DFT results

compound; case; theory; remark; result
gaseous WCp(CO)2(NO); name: dicarbonyl(cyclopentadienyl)(nitrosyl)tungsten; PBE0-D3(BJ)//ωB97X-D3(BJ); not checked against measurements; "IE_v 7.79 eV; adiabatic IE 7.64 eV; vertical first electron affinity 0.29 eV; AEA 0.82 eV; vertical detachment energy of the anion 1.49 eV"
amorphous SiCN:H dielectric whose H atomic fraction is 39% (represented by Si36N22C28H54); reaction Si-CH3 + HBr → Si-Br + CH4 of one molecule with one Si-CH3 bond, at one 1.88 Å bond picked for a low transition state, with the attacked Si bonded to 1 N and 3 C, and the leaving C to 3 H and 1 Si at angles of 106°, 112° and 116° to the bond; transition-state theory on r2SCAN+rVV10; "not checked against measurements; the glass is a bond-switching model; no tunnelling or back reaction"; common logarithm of the preexponential factor A in s⁻¹ (T = 900 °C, zero-point contribution included) 12.4
gas-phase dissociation AcOMe → CH3C(O)OCH2 + H; parent molecule: methyl acetate; r2SCAN-D4//ωB97X-D3(BJ); "not checked against measurements; a structure keeps a stray imaginary mode"; ΔE_diss(0 K) 3.95 eV
SiN:H (Si-rich, amorphous, H content 13 at.%, model Si52N56H16); reaction Si-H + HF → Si-F + H2 of one molecule with one Si-H bond, at one 1.47 Å bond picked as typical, with the attacked Si bonded to 1 H and 3 N, and the leaving H to 1 Si, in the product; r2SCAN+rVV10; the glass is a bond-switching model; "net atomic charge on the attacked Si (Bader) 3.17 e; partial charge (Bader) on the molecule's F -0.87 e"
reaction ScHCp2* → ScCp2* + H* on Al/Sc-terminated Al3Sc(111); -; r2SCAN+rVV10//rev-vdW-DF2; the same calculation in rev-vdW-DF2 missed its lab check; forward activation barrier from the adsorbed reactant 0.16 eV
wurtzite Al0.83Sc0.17N containing 12.5 at.% lanthanum relative to total cations; stress-free, one quasi-random Al34Sc8La6N48 cell; LDA; the same calculation in r2SCAN+rVV10 missed its lab check; "in-plane optical dielectric constant (perpendicular to c) 5.78; ε_∞ parallel to c 5.96"
dissociative electron capture by gaseous MgFCl to give MgCl⁻ and atomic fluorine; -; r2SCAN-D4//ωB97X-D3(BJ); not checked against measurements; thermodynamic threshold energy at 0 K 4.47 eV
pristine (0001) facet of Ru; ordered monolayer of the phosphonic acid C2H7O3P (R-PO(OH)2 → RPO3H* + ½ H2, R = ethyl); rev-vdW-DF2; this kind of calculation missed its lab check; surface coverage that minimizes the energy per molecule (out of 3.17, 3.97 and 4.54) 4.54 molecules/nm²
β-Ca; r2SCAN structure; HSE06; the lattice has imaginary phonons at 295 K in one or more functionals; resistivity–mean free path product, constant-λ approximation 10.4 ×10⁻¹⁶ Ω m²
amorphous InGaZnO4 of low density (4.75 g/cm³); "In atom (bonded to 4 O; to 5 O without the defect; 2.37 Å from the defect) at an O vacancy holding one H (charge +1; as H on metal; the missing O was bonded to 2 In and 1 Ga; nearest metals Ga at 1.7 Å, In at 2.0 Å, In at 2.4 Å, Ga at 3.3 Å and Zn at 3.8 Å)"; r²SCAN; "such values missed their lab check, which had only other elements; a learned potential made the glass"; "¹¹⁵In NQCC (C_Q) -413 MHz; η_Q 0.82"
amorphous phase of In-Ga-Zn-O with 3:1:1 cation stoichiometry; O atom (neighbours In at 2.06 Å (which has 6 O), In at 2.15 Å (5 O), In at 2.19 Å (5 O)), defect-free, quenched sample 2; LAK ΔSCF on r2SCAN geometries; "not checked against measurements; a learned potential made the glass"; core-electron binding energy shift ΔCEBE of O 1s from the O mean in the defect-free film -0.56 eV
Pca2₁ HfO2 with 3.12% Te on the cation sites; stress-free, one quasi-random Hf31TeO64 cell, uniform polarization reversal through the tetragonal structure; r2SCAN+rVV10; -; "transition-state cell volume normalized per cation site 33.32 Å^3; calculated electronic band gap (at the transition state) 4.13 eV"